DFT results

GAM run on magnesium nickel oxide (MgNi2O5) (space group Cmcm), magnetic ordering: ferromagnetic (remark: doubtful: it includes the strain energy of another functional's geometry) finished: heat of formation = -0.68 eV/atom
DFT (PBEsol) run on TaSiCSn (space group Pmm2), keeping the PbSiCSn lattice finished: calculated band gap = 0.00 eV